First-principles data

HfO2/SiO2 on strained Si0.5Ge0.5(001) with the in-plane lattice constant of Si, O atom (bonded to 2 Si at 1.63 to 1.66 Å with an angle of 142°; 3.4 Å from the defect's centre; 1.0 Å into the amorphous SiO2 from the Si0.5Ge0.5/SiO2 interface at the channel's upper face) at a Si dangling bond (backed by two Si and one Ge) (charge 0; spin moment 1 μB; 0.6 Å into the Si0.5Ge0.5 from the Si0.5Ge0.5/SiO2 interface at the channel's upper face) in a stack
functional: r2SCAN ΔSCF on HSE06 geometries
remark: atoms' shifts narrowly missed their lab check; one small model of the interface; the alloy is an ordered stand-in; the mean of any spin-split line
O 1s core-level shift (CLS) referenced to the mean binding energy within the a-SiO2 on the channel's upper side in the absence of the defect: -0.78 eV

amorphous indium gallium oxide with an atomic In:Ga ratio of 2:1, O atom (of a hydroxyl; neighbours In at 2.09 Å (which has 5 O), In at 2.12 Å (6 O); H at 0.981 Å; 0.98 Å from the defect) at an O vacancy holding two H (charge +2; as one H on metal and a hydroxyl; the missing O was bonded to 2 In and 2 Ga; nearest metals Ga at 1.9 Å, In at 2.2 Å, In at 2.3 Å, Ga at 3.3 Å and Ga at 3.5 Å)
functional: HSE06 ΔSCF on r2SCAN geometries
remark: a learned potential made the glass; without the cell's charged background, about 0.2 eV higher per unit of positive charge
O 1s core-level shift (CLS) from the mean O binding energy in the pristine film: 1.42 eV

hydroxyl-covered hexagonal La2O3(0001) bearing 10.0 OH groups per square nanometer, O atom (in C7H12NOZr; bonded to H and Zr; accepting 2 H bonds from O) of the adsorbed product of the step O-Zr(C5H5)(NMe2)2* + H2O → O-Zr(C5H5)(NMe2)(OH)* + HNMe2 (earlier: ZrCp(NMe2)3 binds at O-H and loses NMe2 as HNMe2), adsorption density 0.83 nm⁻²
functional: r2SCAN ΔSCF on r2SCAN+rVV10 geometries
remark: its lab check passed, but had no case like this; one of several forms of this termination; the surface is metastable, as it has a lower form; the substrate's O line converged slowly; the product may have lower forms; a little less sure, as it converged slowly
O 1s chemical shift referenced to the substrate's own O 1s line: 2.49 eV
O 1s core-level shift from the substrate line (final-state part only): 1.37 eV

hydroxylated monoclinic HfO2(-111), with 2.3 terminal OH and 2.3 bridging OH per nm², O atom (in C3H7AlO; bonded to C and Al, and to Hf of the surface) of the adsorbed product of the step O-H* + O-AlMe(OiPr)* → (O)2Al(OiPr)* + CH4 (earlier: AlMe2(OiPr) monomer binds at O-H and loses Me as CH4), coverage 0.76 per nm²
functional: PBEsol ΔSCF on r2SCAN+rVV10 geometries
remark: not checked against measurements; the product may have lower forms
ΔEB(O 1s) relative to gas-phase Al(CH3)2(OiPr) (O bonded to C and Al): -0.16 eV

a-InGaZnO (In:Ga:Zn = 1:1:2), O atom (neighbours Ga at 1.85 Å (which has 4 O), Ga at 1.92 Å (4 O), In at 2.10 Å (6 O); 2.37 Å from the defect) at interstitial H (charge -1; as H on metal; nearest metals Ga at 1.7 Å, Zn at 1.8 Å, Zn at 2.3 Å, Ga at 2.4 Å and Ga at 3.5 Å)
functional: HSE06 ΔSCF on r2SCAN geometries
remark: not checked against measurements; a learned potential made the glass; usually not the lowest form at this charge; without the cell's charged background, about 0.2 eV higher per unit of positive charge
O 1s core-level shift (CLS) from the mean O binding energy in the pristine film: -0.17 eV

amorphous gallium zinc oxide with an atomic Ga:Zn ratio of 5:1, O atom (neighbours Ga at 1.86 Å (which has 4 O), Ga at 1.90 Å (5 O), Ga at 2.13 Å (5 O), Zn at 2.15 Å (3 O); 3.45 Å from the defect) at an O vacancy (charge 0; the missing O was bonded to 2 Ga and 1 Zn; nearest metals Zn at 1.6 Å, Ga at 1.7 Å, Ga at 1.7 Å, Ga at 3.2 Å and Ga at 3.7 Å)
functional: r2SCAN ΔSCF
remark: not checked against measurements; a learned potential made the glass
O 1s core-level shift (CLS) from the mean O binding energy in the pristine film: -0.27 eV

amorphous Ga-Zn oxide (Ga:Zn = 1:1), O atom (neighbours Ga at 1.93 Å (which has 4 O), Zn at 1.94 Å (4 O), Ga at 2.00 Å (3 O), Zn at 2.07 Å (4 O); 1.7 Å from the defect) at an O vacancy (charge 0; the missing O was bonded to 2 Ga and 1 Zn; nearest metals Ga at 1.4 Å, Zn at 1.8 Å, Ga at 2.0 Å, Zn at 3.1 Å and Zn at 3.2 Å)
functional: LAK ΔSCF on r2SCAN geometries
remark: not checked against measurements; a learned potential made the glass
O 1s core-level shift (CLS) from the mean O binding energy in the pristine film: 0.24 eV

amorphous HfO2 on monolayer WS2, O atom (bonded to 3 Hf at 1.99 to 2.08 Å; 4.4 Å from the defect's centre; 4.1 Å into the amorphous HfO2 from the other interface) at an O vacancy (charge 0; 6.2 Å into the amorphous HfO2 from the interface) in a stack
functional: r2SCAN ΔSCF on HSE06+D3(BJ) geometries
remark: atoms' shifts narrowly missed their lab check; one small model of the interface
O 1s CLS vs. mean BE inside defect-free a-HfO2: -0.26 eV

adsorbate-free β-Si3N4(0001), O atom (bonded to C and Al, and to Si of the surface) of intact adsorbed AlMe2(OiPr), adsorption density 0.67 nm⁻²
functional: PBEsol ΔSCF on r2SCAN+rVV10 geometries
remark: not checked against measurements; the surface is metastable, as it has a lower form; at best metastable, as a reacted form is lower
ΔEB(O 1s) relative to gas-phase Al(CH3)2(OiPr) (O bonded to C and Al): 2.28 eV

SiO2/Si(001) (model 3), O atom (bonded to 2 Si at 1.59 to 1.70 Å with an angle of 151°; 3.8 Å from the defect's centre; 0.2 Å into the Si from the interface) at a Si vacancy (charge +1; spin moment 1 μB; 3.4 Å into the Si from the interface) in a stack
functional: HSE06 ΔSCF
remark: atoms' shifts narrowly missed their lab check; one small model of the interface; the mean of any spin-split line; atoms move off their sites; the defect has rebonded away from its first site; includes this model's interface dipole
O 1s CLS vs. mean BE inside defect-free a-SiO2: 0.03 eV

OH-terminated amorphous InGaZnO4 (6.9 OH nm⁻²), O atom (in C7H12NOZr; bonded to H and Zr) of the adsorbed product of the step O-Zr(C5H5)(NMe2)2* + H2O → O-Zr(C5H5)(NMe2)(OH)* + HNMe2 (earlier: ZrCp(NMe2)3 binds at O-H and loses NMe2 as HNMe2), adsorption density 0.86 nm⁻²
functional: PBEsol ΔSCF on r2SCAN+rVV10 geometries
remark: not checked against measurements; one small patch, and a learned potential made the glass; the surface is metastable, as it has a lower form; the product may have lower forms
O 1s CLS relative to O coordinated to 2 H in an isolated H2O molecule: -4.19 eV

α-cristobalite SiO2(101) slab with single (Q3) silanols at a coverage of 4.9 nm⁻², O atom (in a molecule with no bond to the surface; bonded to C and Pd; one of 4 alike) of intact adsorbed Pd(acac)2, adsorption density 0.61 nm⁻²
functional: PBEsol ΔSCF on r2SCAN+rVV10 geometries
remark: not checked against measurements
core-level O 1s binding-energy shift (relative to O bonded to C and Pd in gaseous Pd(acac)2): 0.72 eV

a-HfO2 on monolayer MoS2, O atom (bonded to 4 Hf at 2.06 to 2.44 Å; 4.2 Å from the defect's centre; 4.0 Å into the amorphous HfO2 from the other interface) at an O vacancy (charge +2; 6.1 Å into the amorphous HfO2 from the interface) in a stack
functional: r2SCAN ΔSCF on HSE06+D3(BJ) geometries
remark: atoms' shifts narrowly missed their lab check; one small model of the interface; includes a wider rearrangement of the stack
O 1s CLS vs. mean BE inside defect-free a-HfO2: 0.63 eV

amorphous indium zinc oxide with an atomic In:Zn ratio of 1:1, O atom (neighbours Zn at 1.94 Å (which has 4 O), Zn at 1.98 Å (5 O), In at 2.11 Å (5 O), In at 2.21 Å (6 O)), quenched sample no. 6, free of defects
functional: LAK ΔSCF on r2SCAN geometries
remark: not checked against measurements; a learned potential made the glass
O 1s core-level shift (CLS) from the mean O binding energy in the pristine film: 0.22 eV

amorphous gallium zinc oxide with an atomic Ga:Zn ratio of 2:1, O atom (of a hydroxyl; neighbours Ga at 1.89 Å (which has 4 O), Ga at 2.14 Å (5 O); H at 0.979 Å; 0.98 Å from the defect) at interstitial H (charge +1; as a hydroxyl; nearest metals Ga at 2.3 Å, Ga at 2.6 Å, Ga at 2.7 Å, Ga at 3.1 Å and Ga at 3.3 Å)
functional: r2SCAN ΔSCF
remark: a learned potential made the glass; includes a lasting rearrangement of the glass; without the cell's charged background, about 0.2 eV higher per unit of positive charge
O 1s core-level shift (CLS) from the mean O binding energy in the pristine film: 1.22 eV

a-InGaZnO (In:Ga:Zn = 1:1:4), O atom (of a hydroxyl; neighbours Zn at 2.01 Å (which has 4 O), Zn at 2.06 Å (3 O), Zn at 2.08 Å (5 O); H at 1.025 Å; 1.03 Å from the defect) at interstitial H (charge -1; as a hydroxyl; nearest metals Zn at 2.3 Å, Zn at 2.5 Å, Zn at 2.5 Å, Zn at 2.6 Å and Zn at 2.9 Å)
functional: r2SCAN ΔSCF
remark: a learned potential made the glass; metals trap two of the electrons, and in HSE06 such forms are almost never as stable as charge +1; includes a lasting rearrangement of the glass; without the cell's charged background, about 0.2 eV higher per unit of positive charge
O 1s core-level shift (CLS) from the mean O binding energy in the pristine film: 0.99 eV